monoclinic La(SO₄)(OH) in P2₁/c / DFT (r2SCAN) / quadrupole coupling size (H): 0.282 MHz / highest NQR line (H): 0.213 MHz / field gradient Vzz (S): 1.51 ×10²¹ V/m² / field gradient's asymmetry (S): 0.52 / quadrupole coupling size (S): 2.54 MHz / highest NQR line (S): 1.33 MHz
monoclinic KCuCrSe₂S in P2₁/m / DFT (r2SCAN) / quadrupole coupling size (Cu): 19.1 MHz / highest NQR line (Cu): 10.6 MHz / field gradient Vzz (Cr): 1.55 ×10²¹ V/m² / field gradient's asymmetry (Cr): 0.40 / quadrupole coupling size (Cr): 5.61 MHz / highest NQR line (Cr): 2.88 MHz
cubic Ti₃Al₂O in P4₁32 / DFT (r2SCAN) / quadrupole coupling size (Al): 4.66 MHz / highest NQR line (Al): 1.40 MHz / field gradient Vzz (O): 0.61 ×10²¹ V/m² / field gradient's asymmetry (O): 0.00 / quadrupole coupling size (O): 0.381 MHz / highest NQR line (O): 0.114 MHz
triclinic K₂BiHCl₆ in P1 / r²SCAN+rVV10 / quadrupole coupling size (H): 0.049 MHz / highest NQR line (H): 0.037 MHz
monoclinic Ba₄PdIn in P2₁/m / DFT (r2SCAN) / quadrupole coupling size (In): 89.0 MHz / highest NQR line (In): 14.8 MHz
monoclinic C₆H₆Cl₂KNO₃S in P2₁/c / r²SCAN+rVV10 / quadrupole coupling size (N): 6.44 MHz / highest NQR line (N): 6.31 MHz / field gradient Vzz (S): -1.09 ×10²¹ V/m² / field gradient's asymmetry (S): 0.85 / quadrupole coupling size (S): 1.84 MHz / highest NQR line (S): 1.02 MHz
EuThF6 in Cmme / DFT (r2SCAN) / quadrupole coupling size (Th): 1335 MHz / highest NQR line (Th): 390 MHz
orthorhombic Cs₂CdGeS₄ in Fddd / r²SCAN+rVV10 / quadrupole coupling size (S): 21.2 MHz / highest NQR line (S): 11.5 MHz
tetragonal MgNi₂Ga₂ in P4/mbm / DFT (r2SCAN) / quadrupole coupling size (Ni): 11.0 MHz / highest NQR line (Ni): 5.83 MHz / field gradient Vzz (Ga): -3.13 ×10²¹ V/m² / field gradient's asymmetry (Ga): 0.23 / quadrupole coupling size (Ga): 13.0 MHz / highest NQR line (Ga): 6.54 MHz
LaNiIn4 in Cmcm / DFT (r2SCAN) / quadrupole coupling size (Ni): 4.59 MHz / highest NQR line (Ni): 2.31 MHz
rhombohedral ScAu₂Zn₂Ga₂ in R3̄m / DFT (r2SCAN) / quadrupole coupling size (Zn): 9.29 MHz / highest NQR line (Zn): 2.79 MHz / field gradient Vzz (Ga): 12.7 ×10²¹ V/m² / field gradient's asymmetry (Ga): 0.00 / quadrupole coupling size (Ga): 52.6 MHz / highest NQR line (Ga): 26.3 MHz
monoclinic Na₂TiV₂S₆ in C2/m / DFT (r2SCAN) / quadrupole coupling size (Ti): 15.2 MHz / highest NQR line (Ti): 3.22 MHz / field gradient Vzz (V): -2.57 ×10²¹ V/m² / field gradient's asymmetry (V): 0.56 / quadrupole coupling size (V): 3.23 MHz / highest NQR line (V): 0.670 MHz
rhombohedral Ba₂NiRhGa₆ in R3̄m / DFT (r2SCAN) / quadrupole coupling size (Ni): 9.58 MHz / highest NQR line (Ni): 4.79 MHz / field gradient Vzz (Rh): -0.33 ×10²¹ V/m² / field gradient's asymmetry (Rh): 0.00 / field gradient Vzz (Ga): -10.6 ×10²¹ V/m² / field gradient's asymmetry (Ga): 0.20
hexagonal LaNiCu in P6̄m2 / DFT (r2SCAN) / quadrupole coupling size (Ni): 14.6 MHz / highest NQR line (Ni): 7.30 MHz / field gradient Vzz (Cu): 5.52 ×10²¹ V/m² / field gradient's asymmetry (Cu): 0.00 / quadrupole coupling size (Cu): 29.4 MHz / highest NQR line (Cu): 14.7 MHz
rhombohedral LaRhPd₂Ga₄ in R3̄m / DFT (r2SCAN) / quadrupole coupling size (Pd): 23.7 MHz / highest NQR line (Pd): 7.11 MHz
rhombohedral BaPtCuGa in R3m / DFT (r2SCAN) / quadrupole coupling size (Cu): 37.1 MHz / highest NQR line (Cu): 18.6 MHz / field gradient Vzz (Ga): 12.8 ×10²¹ V/m² / field gradient's asymmetry (Ga): 0.00 / quadrupole coupling size (Ga): 53.1 MHz / highest NQR line (Ga): 26.6 MHz
LuNiGe3 in Cmmm / DFT (r2SCAN) / quadrupole coupling size (Ni): 11.9 MHz / highest NQR line (Ni): 6.01 MHz
tetragonal Sr₂CoPdN in P4/mmm / DFT (r2SCAN) / quadrupole coupling size (Co): 0.621 MHz / highest NQR line (Co): 0.126 MHz / field gradient Vzz (N): -2.30 ×10²¹ V/m² / field gradient's asymmetry (N): 0.01 / quadrupole coupling size (N): 1.14 MHz / highest NQR line (N): 0.856 MHz
tetragonal CaScSn₆ in P4/mmm / DFT (r2SCAN) / quadrupole coupling size (Sc): 3.66 MHz / highest NQR line (Sc): 0.784 MHz
La2Cu3Zn4Ga in P-4m2 / DFT (r2SCAN) / quadrupole coupling size (Ga): 23.4 MHz / highest NQR line (Ga): 11.7 MHz
Ti3BBi in P63/mmc / DFT (r2SCAN) / quadrupole coupling size (B): 0.740 MHz / highest NQR line (B): 0.370 MHz / field gradient Vzz (Bi): 6.75 ×10²¹ V/m² / field gradient's asymmetry (Bi): 0.00 / quadrupole coupling size (Bi): 68.9 MHz / highest NQR line (Bi): 11.5 MHz
tetragonal GaCrCl₂F in P4/mmm / r²SCAN+U / quadrupole coupling size (Cr): 22.1 MHz / highest NQR line (Cr): 11.1 MHz / field gradient Vzz (Cl): 6.35 ×10²¹ V/m² / field gradient's asymmetry (Cl): 0.64 / quadrupole coupling size (Cl): 12.5 MHz / highest NQR line (Cl): 6.69 MHz
NaBi2IrO6 in P21/c / DFT (r2SCAN) / quadrupole coupling size (Bi): 318 MHz / highest NQR line (Bi): 52.7 MHz
Sr2MgIr2 in C2/c / DFT (r2SCAN) / quadrupole coupling size (Mg): 10.8 MHz / highest NQR line (Mg): 3.11 MHz
tetragonal BaSr₂Ca₂F₁₀ in I4/mmm / DFT (r2SCAN) / quadrupole coupling size (Sr): 7.93 MHz / highest NQR line (Sr): 1.32 MHz / field gradient Vzz (Ca): 0.96 ×10²¹ V/m² / field gradient's asymmetry (Ca): 0.00 / quadrupole coupling size (Ca): 0.946 MHz / highest NQR line (Ca): 0.203 MHz
tetragonal BaCa₈Mg₄ in I4/mmm / DFT (r2SCAN) / quadrupole coupling size (Mg): 1.74 MHz / highest NQR line (Mg): 0.494 MHz
CuNiCoSe4 in Imma / DFT (r2SCAN) / quadrupole coupling size (Ni): 8.44 MHz / highest NQR line (Ni): 4.25 MHz / field gradient Vzz (Co): -2.40 ×10²¹ V/m² / field gradient's asymmetry (Co): 0.18 / quadrupole coupling size (Co): 24.3 MHz / highest NQR line (Co): 5.20 MHz
triclinic In₂CrTiF₈ in P1̄ / r²SCAN+U+rVV10 / quadrupole coupling size (Cr): 8.47 MHz / highest NQR line (Cr): 4.26 MHz / field gradient Vzz (Ti): 3.69 ×10²¹ V/m² / field gradient's asymmetry (Ti): 0.04 / quadrupole coupling size (Ti): 22.0 MHz / highest NQR line (Ti): 4.72 MHz
ScZrGa in I4mm / DFT (r2SCAN) / quadrupole coupling size (Zr): 8.97 MHz / highest NQR line (Zr): 2.69 MHz / field gradient Vzz (Ga): -5.64 ×10²¹ V/m² / field gradient's asymmetry (Ga): 0.00 / quadrupole coupling size (Ga): 23.3 MHz / highest NQR line (Ga): 11.7 MHz
BaZn2Al2 in I4/mmm / DFT (r2SCAN) / quadrupole coupling size (Zn): 6.52 MHz / highest NQR line (Zn): 1.96 MHz / field gradient Vzz (Al): 0.39 ×10²¹ V/m² / field gradient's asymmetry (Al): 0.00 / quadrupole coupling size (Al): 1.38 MHz / highest NQR line (Al): 0.413 MHz
orthorhombic LaNiGe₂ in Cmcm / DFT (r2SCAN) / quadrupole coupling size (Ni): 6.55 MHz / highest NQR line (Ni): 3.66 MHz
Pd2Pt3Al2 in C2/m / DFT (r2SCAN) / quadrupole coupling size (Al): 5.82 MHz / highest NQR line (Al): 1.74 MHz